DFT results

Q: What does PBEsol give for Ni grain-boundary diffusion in fcc Rh along the Σ5 (210)[001] symmetric tilt boundary (remark: the same calculation in r2SCAN missed its lab check)?
A: The relative stability of substitutional Ni (energy above the lowest-energy Ni state there) is 0.00 eV, the energy of the Ni–vacancy pair on the Rh lattice sites above the Ni ground-state configuration there is 1.21 eV and the relative energy of the Ni interstitial or interstitialcy, referenced to the most stable Ni state there is 0.22 eV.